1. amorphous HfO2 with a surface OH density of 6.7 nm⁻², surface Hf atom (bonded to 6 O, and to N of the adsorbate; 3.2 Å below the adsorbate-free surface's top heavy atom) beside intact adsorbed SiH3(NEt2), coverage 0.84 per nm²: HSE06 ΔSCF on r2SCAN+rVV10 geometries (remark: its lab check passed, but had no case like this; one small patch, and a learned potential made the glass; less sure for a transition metal in a compound) Hf 4f7/2 CLS relative to the substrate component 0.34 eV